[HSE06] O vacancy near the interface of Hf₀.₅Zr₀.₅O₂/SiO₂ on Si(001), 4.6 Å into the amorphous Hf0.5Zr0.5O2 from interface 2, the first interface of SiO2 with Hf0.5Zr0.5O2, at a site bonded to 2 Hf + 1 Zr (remark: one site in one model; one charge is only metastable; the glass itself may hold the carrier; a nearby site is lower; a lower state of another sort isn't counted; not converged with the cell's size; this method missed its lab check): transition level above valence band of Si (+1/0) = 1.30 eV, transition level below conduction band of Si (+1/0) = -0.18 eV, transition level above valence band of amorphous SiO2 (+1/0) = 4.78 eV, transition level below conduction band of amorphous SiO2 (+1/0) = 2.69 eV, transition level above valence band of amorphous Hf0.5Zr0.5O2 (+1/0) = 4.48 eV, transition level below conduction band of amorphous Hf0.5Zr0.5O2 (+1/0) = 0.83 eV
[TASK] extra oxygen atom in an interstitial position near the (001) Si/SiO₂ boundary (atomistic model 3), d = 2.4 Å from interface 1 into a-SiO₂, bonding: 2 Si (q = 0), 2 Si (q = -2) (remark: one site in one model; the defect moves or rebonds away from this site; its depth differs with its charge; the same calculation in HSE06 missed its lab check): transition level above valence band of Si (-1/-2) = 0.52 eV
[HSE06] (V_O + S) complex near the interface of a HfO₂/SiO₂ stack on a Si(001) substrate, a-SiO₂, 0.1 Å from interface 1 = upper Si(001) surface in contact with SiO₂ (remark: one site in one model; a metastable level; the defect moves or rebonds away from this site; includes a wider rearrangement of the stack; this method missed its lab check): transition level above valence band of Si (+2/+1) = 0.33 eV
[HSE06] interstitial hydrogen near the Si₃N₄/Si(111) heterointerface, d = 1.3 Å from interface 2 into a-Si₃N₄, bonding: 1 N (q = +1), 1 N (q = -1) (remark: one site in one model; its rebonding leaves an atom further out short of a bond; the H stays a proton, with its electrons on the stack's own atoms; this method missed its lab check): transition level above valence band of Si (+1/0) = 0.96 eV, transition level below conduction band of Si (+1/0) = 0.17 eV, transition level above valence band of amorphous Si3N4 (+1/0) = 2.27 eV, transition level below conduction band of amorphous Si3N4 (+1/0) = 2.17 eV
[HSE06] Si vacancy with added 2 H near the interface of HfO₂ on Si(001), d = 3.1 Å into Si, interface 1: upper Si(001)/HfO₂ (remark: one site in one model; a metastable level; the passivant doesn't stay bonded at the defect; includes a wider rearrangement of the stack; its depth differs with its charge; this method missed its lab check): transition level above valence band of Si (+3/+2) = 1.13 eV
[TASK] P on Si's site near the interface of Si4O5N2 on Si(001), 1.0 Å into the Si from interface 1 (remark: one site in one model; the same calculation in HSE06 missed its lab check): transition level above valence band of Si (+1/-1) = 0.93 eV
[HISS] silicon vacancy (V_Si) in the vicinity of the Si(001)-Al₂O₃ interface, 3.0 Å into the Si from interface 2, the lower (001) face of Si against Al2O3, at a site bonded to 4 Si (remark: one site in one model; a nearby site is lower; a lower state of another sort isn't counted; a broken-symmetry spin state; the same calculation in HSE06 missed its lab check): transition level above valence band of Si (+1/0) = 0.13 eV
[r2SCAN] interstitial H near the interface of ZrO2/SiO2 on Si(001), 0.7 Å into the amorphous SiO2 from interface 2, the first interface of SiO2 with ZrO2, bonded to 1 O at charge +1, bonded to 2 Zr at charge -1 (remark: one site in one model; one charge is only metastable; the H stays a proton, with its electrons on the stack's own atoms; its depth differs with its charge; the same calculation in HSE06 missed its lab check): transition level above valence band of Si (0/-1) = -0.41 eV